Calculations on a near-interfacial In DB backed by one O and two P in the HfO2/InP(001) heterostructure (In-terminated substrate) (0.9 Å into the InP from interface 2, the lower cation-terminated (001) face of InP against HfO2, total charge +1, reaction: In-H → bare In + H in a nearby bond) with HSE06 hybrid DFT (remark: one path at one site in one model; an end point may not be fully relaxed; the path dips below its start; not checked against measurements) yield an energy of the initial state relative to the neutral passivated site alone and a hole at the valence edge of InP of 0.08 eV.